Simulation summary

[r2SCAN] Pt3SnBi2 (Cmcm, No. 63): Pt 5d partial density of states at the Fermi level per eV per Pt atom = 0.30, Sn 5s partial density of states at the Fermi level per eV per Sn atom = 0.13, Sn 5p partial density of states at the Fermi level per eV per Sn atom = 0.30, Bi 6s partial density of states at the Fermi level per eV per Bi atom = 0.056, Bi 6p partial density of states at the Fermi level per eV per Bi atom = 0.42
[r2SCAN] Y3ScPd12 (P4/mmm): imaginary dielectric function ε_2 (interband only) at 0.5 eV = 2.9, imaginary dielectric function ε_2 (interband only) at 0.75 eV = 1.7, imaginary dielectric function ε_2 (interband only) at 1 eV = 8.9, imaginary dielectric function ε_2 (interband only) at 1.25 eV = 9.8, imaginary dielectric function ε_2 (interband only) at 1.5 eV = 7.4, imaginary dielectric function ε_2 (interband only) at 2 eV = 16
[r²SCAN+rVV10 shifted to the HSE06 gap] Li2In2Te3S (C2): n_∞ = 2.51, ε_inf = 6.32, refractive index n (λ = 589 nm) = 2.80, optical anisotropy Δn in the long-wavelength limit = 0.032, birefringence at 589 nm = 0.091, direct optical absorption onset E_onset at 1 μm⁻¹ = 2.37 eV
[r2SCAN] KY(CN2)2 (Pbcn): average volume per atom = 16 A^3/atom
[r²SCAN+rVV10] C8H12CuN2O8S2 (P21/c): in-plane electron effective mass = 29 m0, electron density-of-states effective mass = 13 m0, electron effective density of states (Nc) at 300 K = 1.1e+21 per cm³, spacing of the two lowest conduction bands in the spin channel of the CBM = 0.00 eV, energy distance to the bottom of the conduction band of opposite spin = 1.12 eV, hole effective mass = 7.6 m0
[r²SCAN+rVV10] YCBr (C2/m, No. 12): imaginary dielectric function ε_2 (interband only) at 3 eV = 2.0, imaginary dielectric function ε_2 (interband only) at 5 eV = 1.5
[r²SCAN+rVV10] NaAgSnCl6 (P-31c, No. 163): electron density-of-states effective mass = 0.56 m0, electron effective density of states (Nc) at 300 K = 1e+19 per cm³, gap to the next-higher conduction band = 0.64 eV, hole effective mass = 1.5 m0, density of states effective mass of holes = 8.1 m0, effective valence band density of states (300 K) = 5.8e+20 per cm³
[r2SCAN] CaScSn6 (P4/mmm, No. 123): modulus of elasticity in shear = 21.5 GPa, elastic modulus (E) = 57.3 GPa, Poisson's ratio (μ) = 0.33, D_calc = 6.52 g/cm^3, K = 56.7 GPa, Ranganathan–Ostoja-Starzewski anisotropy index = 0.64
[r²SCAN+rVV10] K3HBrCl (P21/m, No. 11): valence-band separation E_v1 − E_v2 = 0.00 eV
[r²SCAN+rVV10] Pr5Bi3 (P63/mcm): bare Drude plasma energy = 2.72 eV, lowest of the three principal unscreened plasma energies = 1.97 eV, solar-weighted absorptance of an optically thick sample = 56 %, visible light transmission (VLT) through a 10 nm film = 37 %, average interband dielectric loss factor ε″ over the 800–2500 nm band = 14
[r²SCAN+rVV10] Cs2KBi2Cl9 (P321): effective mass of electrons = 0.90 m0
[r2SCAN] EuAl2S4 (Cccm, No. 66): modulus of elasticity in shear = 26.7 GPa, elastic modulus (E) = 65.9 GPa, Poisson's ratio (μ) = 0.23, D_calc = 3.43 g/cm^3, K = 39.4 GPa, Ranganathan–Ostoja-Starzewski anisotropy index = 0.59
[r2SCAN] Mg6CoGa2 (Imm2, No. 44): saturation magnetisation μ_0M_s = 0.067 T, spin polarization at the Fermi level = -9 %
[r2SCAN] Ag4Zn7Ga (P-3m1): average Bader volume of Ag = 17.1 Å3, average Bader volume of Zn = 14.4 Å3, average Bader volume of Ga = 16.5 Å3
[r2SCAN] V6C3N (R3, No. 146): absorption cross section per unit volume of a small sphere in water from 400 to 700 nm = 15 μm²/μm³, absorption cross section per unit volume of a small sphere in water from 700 to 1350 nm = 3.9 μm²/μm³
[r2SCAN] Ta2Ru3Ge (P4/mmm, No. 123): plasma energy = 4.54 eV, root-mean-square Fermi velocity = 4.41 ×10⁵ m/s, electrical resistivity times electron MFP = 11.8 ×10⁻¹⁶ Ω m², lowest plasma frequency ω_p = 2.18 eV, ω_p,max = 5.34 eV, resistivity scaling figure of merit ρλ for the best axis = 8.94 ×10⁻¹⁶ Ω m²